{"compound": "(2×2) phase of fcc-site O on Ir(111) at 1/4 ML coverage", "system": "C atom (bonded to 3 H and Pt; 5.4 Å above the adsorbate-free surface's top heavy atom) of intact adsorbed Pt(MeCp)Me3, coverage = 0.98/nm2", "method": "PBEsol ΔSCF on r2SCAN+rVV10 geometries", "remark": "not checked against measurements; a charge-transfer final state, so the main line may lie higher", "C 1s binding energy plus the adsorbate-free surface's work function, minus the 1s binding energy of C bonded to 3 H and Pt in gas-phase Pt(MeCp)Me3 [eV]": 0.47}